{"compound": "LaCrO4", "space_group": "P21/c", "method": "r²SCAN+rVV10", "formation energy [eV/atom]": -2.88}
{"compound": "TiSiO₄", "space_group": "F-43m, cubic", "method": "hybrid DFT (HSE06)", "formation energy [eV/atom]": -3.04}
{"compound": "Pb2SnO4", "space_group": "P42/mbc", "method": "DFT (r2SCAN)", "formation energy [eV/atom]": -1.54}
{"compound": "GaPt₃Ca₃", "space_group": "Cmcm, orthorhombic", "method": "revTPSS", "formation energy [eV/atom]": -0.80}
{"compound": "Hg4ZnTeS4", "space_group": "I-4m2", "method": "r²SCAN+rVV10", "formation energy [eV/atom]": -0.31}
{"compound": "Ta₁₆GeC₈As₇", "space_group": "P-6m2, hexagonal", "method": "DFT (r2SCAN)", "formation energy [eV/atom]": -0.65}
{"compound": "HfMo2Al4", "space_group": "I4/mmm", "method": "DFT (r2SCAN)", "formation energy [eV/atom]": -0.36}
{"compound": "MoTiC₂", "space_group": "R-3m, rhombohedral", "method": "r²SCAN+rVV10", "formation energy [eV/atom]": -0.55}
{"compound": "NbFeSb", "space_group": "F-43m", "method": "r²SCANh", "formation energy [eV/atom]": -0.14}
{"compound": "CuPdBa₂", "space_group": "R3m, rhombohedral", "method": "DFT (r2SCAN)", "formation energy [eV/atom]": -0.33}
{"compound": "MnSI", "space_group": "Pmmn, orthorhombic", "method": "r²SCAN+rVV10", "formation energy [eV/atom]": -0.75}
{"compound": "Ga₂Cu₂Pa", "space_group": "I4/mmm, tetragonal", "method": "DFT (r2SCAN)", "formation energy [eV/atom]": -0.30}
{"compound": "Ti₄SiN₂", "space_group": "Cmcm, orthorhombic", "method": "r²SCANh", "formation energy [eV/atom]": -1.46}
{"compound": "YSm₇Cs₈Ge₈Se₃₂", "space_group": "P1, triclinic", "method": "HSEsol", "formation energy [eV/atom]": -1.34}
{"compound": "CrAg₂F₈", "space_group": "P2₁/c, monoclinic", "method": "DFT (r2SCAN)", "formation energy [eV/atom]": -1.95}
{"compound": "Co₈Mn₃Si₅", "space_group": "Pm-3m, cubic", "method": "DFT (r2SCAN)", "formation energy [eV/atom]": -0.48}
{"compound": "LaSr₈Ba₂₃O₃₂", "space_group": "P4/mmm, tetragonal", "method": "r²SCAN0", "formation energy [eV/atom]": -2.78}
{"compound": "BiSc₂Te", "space_group": "Pbcm, orthorhombic", "method": "r²SCAN+rVV10", "formation energy [eV/atom]": -1.13}
{"compound": "Al₄Se₃", "space_group": "Pnnm, orthorhombic", "method": "r²SCAN+rVV10", "formation energy [eV/atom]": -0.46}
{"compound": "AlSr₃As₃", "space_group": "Cmce, orthorhombic", "method": "DFT (PBEsol)", "formation energy [eV/atom]": -1.06}
{"compound": "CuIn3Se5", "space_group": "C2221", "method": "hybrid DFT (HSE06)", "formation energy [eV/atom]": -0.62}
{"compound": "GaCr₃N", "space_group": "P-4m2, tetragonal", "method": "DFT (r2SCAN)", "formation energy [eV/atom]": -0.35}
{"compound": "AlNaTe₂", "space_group": "I4/mcm, tetragonal", "method": "DFT (r2SCAN)", "formation energy [eV/atom]": -0.83}
{"compound": "PdTi₃", "space_group": "Pm-3n, cubic", "method": "DFT (r2SCAN)", "formation energy [eV/atom]": -0.34}
{"compound": "Ru₃W", "space_group": "P-6m2, hexagonal", "method": "r²SCAN+rVV10", "formation energy [eV/atom]": 0.08}
{"compound": "BaNaGe", "space_group": "Cmcm, orthorhombic", "method": "DFT (r2SCAN)", "formation energy [eV/atom]": -0.45}
{"compound": "Na₅H₁₃C₄P₂O₁₆", "space_group": "C2/c, monoclinic", "method": "DFT (r2SCAN)", "formation energy [eV/atom]": -1.43}
{"compound": "Na2ZnGeO4", "space_group": "Pc", "method": "r²SCAN+rVV10", "formation energy [eV/atom]": -1.92}
{"compound": "U₂CaSrO₈", "space_group": "R-3m, rhombohedral", "method": "PBE0", "formation energy [eV/atom]": -3.40}
{"compound": "α-Zn₃P₂", "system": "treated as non-magnetic", "method": "DFT (r2SCAN)", "formation energy [eV/atom]": -0.28, "measured": "Zn3P2 (P42/nmc): formation enthalpy = -159.1 kJ/mol (298 K)"}
{"compound": "Ruddlesden–Popper TiNdNaO₄", "space_group": "P-42₁m, tetragonal", "method": "DFT (r2SCAN)", "formation energy [eV/atom]": -3.22}
{"compound": "CoLa₂", "space_group": "C2/m, monoclinic", "method": "DFT (r2SCAN)", "formation energy [eV/atom]": 0.00}